Calculations on the ligand transfer F* + TaCl5 → Cl* + TaFCl4, which hands Cl to a top Al atom (originally bonded to 3 O and 3 F) on fluorinated α-Al2O3(0001), with 15.3 F per nm² (1.37 nm² cell) with r2SCAN+rVV10 (remark: not checked against measurements) yield an adsorption energy E_ads prior to reaction, with negative values for exothermic adsorption of -0.36 eV and a ΔE_rxn (separated reactants → separated products, lowest-energy surface configuration found) of 0.84 eV.
Calculations on a surface Hf atom (bonded to 5 O and N, and to O of the adsorbate; 1.3 Å below the adsorbate-free surface's top heavy atom) beside intact adsorbed H2O2 on aminated monoclinic HfO2(001), with 3.8 bridging NH2 and 3.8 bridging OH per nm² (coverage 0.95 per nm²) with r2SCAN on r2SCAN+rVV10 geometries (remark: the surface is metastable, as it has a lower form) yield a Bader charge on Hf in the ground state of 2.60 e and a final-state partial charge on Hf from Bader analysis, including the charge of the core hole of 2.73 e.
Calculations on Cl interstitial in low-density amorphous InGaZnO₄ (5.24 g/cm³) with DD-PBE0 (remark: a learned potential made the glass; not checked against measurements; a lower hop is often missed; one hop doesn't show how mobile it is) yield a SD of the lowest hop barrier over sites, Cl hopping at charge -1 of 0.37 eV.
With r2SCAN+rVV10, we obtain for the etch step *GaCl + HCl(g) → *GaCl-Cl + H (on 1 Sb) (HCl splitting its H-Cl bond; once the site has reacted with 1 HCl) on adsorbate-free GaSb(110) (1.58 nm² surface cell) a zero-point contribution to the adsorption energy of the reactant of 0.04 eV.
Calculations on the etch step (*O)SiF3 + HF(g) + HF(g) → *OH + HF(g) + SiF4(g) (HF breaking the last Si-O back bond, with a second HF as the proton's relay; once the site has reacted with 2 HF) on amorphous SiO₂ with a free OH density of 1.4 nm⁻² (Si site with initial Si-F bond lengths of 1.56, 1.57 and 1.58 Å and Si-O of 1.59 Å, cleavage of the 1.59 Å bond, 1.45 nm² surface cell) with r2SCAN+rVV10 (remark: one patch of a glass that a learned potential made; one site of one small amorphous model; the surface is metastable, as it has a lower form) yield a theoretical E_gap (thin slab, incl. surface states, before reaction) of 5.65 eV and a theoretical electronic gap of the thin product slab (surface states included, no gas-phase products present) of 5.66 eV.
Calculations on the reaction SiH3Cl* → SiH3* + Cl* on Si-terminated IrSi(011) (axes b < a < c) precovered with 7.6 Si per nm² (1.57 nm² cell) with RPBE//rev-vdW-DF2 yield a TS energy vs. gas-phase reactant of 0.91 eV.
With ωB97X-D3(BJ), we obtain for the transition state of the gas-phase abstraction Pt(CH3)2(cod) + Br → Pt(cyclo[CH2CH2CHCHCH2CHCHCH])(CH3)2 + HBr (doublet path; cod: 1,5-cyclooctadiene) a breaking C–H bond length of 1.46 angstrom, an order of the breaking carbon-hydrogen bond from Mayer analysis of 0.36, an incipient Br–H bond distance of 1.59 angstrom and a Mayer bond order of the forming Br-H bond of 0.66.
Calculations on crystalline AlSb (F-43m) containing 6.25 Ge_Sb impurities per hundred Sb sites (1.1×10²¹ cm⁻³) (neutral dopant repeated periodically, cell clamped at the dopant-free r2SCAN+rVV10 lattice, SO coupling ignored) with LAK on r2SCAN geometries (remark: the same calculation in HSE06 missed its lab check) yield a theoretical band gap change of the undoped host at the same hole concentration in a jellium background of 0.028 eV, an optical effective mass of the undoped host with the same number of holes in a jellium background of 0.449 m_e and an unscreened plasma energy of the undoped host at the same hole concentration with a jellium background of 1.81 eV.
Calculations on N at an interstitial site in zinc blende SiC (spin-polarized, total moment 0 μB at charge state +1 and 1 μB at charge state 0) with DD-r2SCAN (remark: the spin is unsure; a lower electronic state was found; such values missed their lab check) yield a photon energy of vertical emission on electron capture at charge +1, if radiative of 0.98 eV, an optical ionization energy (vertical) for electron detrapping from charge 0 of 1.89 eV, a vertical emission energy for recombination of a valence band hole with the defect in charge state 0 of 0.71 eV and a vertical optical ionization energy, hole to the valence band, initial charge state +1 of 1.62 eV.
Calculations on the gas-phase silylation Ta(N(CH3)2)5 + SiH2Cl2 → Ta(N(CH3)2)4(SiHCl2) + HN(CH3)2 with ωB97X-D3(BJ) yield a molar entropy of the transition structure for elementary step 2 of 2 on the singlet PES relative to the separated reactants (298 K, 1 bar) of -203.7 J/(mol K) and a ΔE_ZPE (separated reactants → transition state of singlet step 2 of 2) of 20.0 kJ mol⁻¹.
With HSE06 ΔSCF on r2SCAN geometries, we obtain for a pair made of B on the Si site and Ti on the Si site in beta-Si₃N₄ (charge -1, atom: B with 4 N at 1.56 to 1.67 Å, part of the defect) (remark: such values missed their lab check, which had only other elements) a B 1s core-level binding energy shift relative to substitutional B on the Si site in charge state -1 of -0.01 eV.
Calculations on the reaction GeCl4(g) → GeCl3* + Cl* (dissociative adsorption) at the two atoms of the upper terrace's last dimer (bare Si and bare Si) on otherwise H-covered Si(001)-2×1 with rebonded SB steps (4.73 nm² cell) with r2SCAN+rVV10 yield a length of the newly formed Ge-Si bond in the product of 2.40 angstrom and a length of the newly formed Cl-Si bond in the product of 2.08 angstrom.
Calculations on an O atom (bonded to 2 Ga and 1 Zn; 2.34 Å from the defect) at an O vacancy (charge 0; the missing O was bonded to 3 Ga; nearest metals Ga at 1.2 Å, Ga at 1.7 Å, Ga at 2.6 Å, Ga at 3.1 Å and Ga at 3.1 Å) in non-crystalline Ga-Zn oxide of metal composition Ga:Zn = 5:1 with r2SCAN (remark: such values missed their lab check; a learned potential made the glass; includes a lasting rearrangement of the glass) yield an oxygen-17 quadrupolar coupling C_Q of 5.24 MHz and an asymmetry parameter η of the electric field gradient tensor of 0.80.
With HSE06, we obtain for Bi on the La site in hexagonal La₂O₃ (total spin moment of 0 μB in the 0 charge state and 1 μB in the -1 charge state, with a metastable structure in the 0 charge state) (remark: one charge is never the lowest (negative U)) a configuration-coordinate difference ΔQ between the q = 0 and q = -1 equilibrium geometries of 5.10 amu^½ Å and a maximum displacement of any atom between the q = 0 and q = -1 geometries of 0.30 angstrom.
With r2SCAN, we obtain for a pair made of Ca on the Ga site and Cd on the Ga site in hexagonal GaN (total spin moment of 1 μB in the -1 charge state and 0 μB in the -2 charge state, with a metastable structure in the -2 charge state) (remark: the pair isn't bound at some charges; such barriers missed their lab check, and real ones can be far lower) a classical electron-capture energy barrier from the crossing of the configuration-coordinate curves, initial charge -1 of 0.52 eV, a Marcus barrier for conduction-band electron capture by the -1 charge state of 0.73 eV and a Marcus barrier for hole capture in charge state -2 of 0.20 eV.
With r2SCAN, we obtain for an H atom (of a hydroxyl; nearest O at 1.022 and 1.56 Å; its O has Zn at 1.99 Å (which has 4 O), Zn at 2.07 Å (4 O), In at 2.17 Å (5 O)) at interstitial H (charge +1; as a hydroxyl; nearest metals Zn at 2.4 Å, Zn at 2.5 Å, Zn at 2.5 Å, Zn at 2.6 Å and In at 2.7 Å) in amorphous In-Zn oxide (In:Zn = 1:5) (remark: such values missed their lab check, which had only other elements; a learned potential made the glass) a ²H NMR quadrupolar coupling parameter C_Q of 0.147 MHz and an asymmetry parameter η of the electric field gradient tensor of 0.05.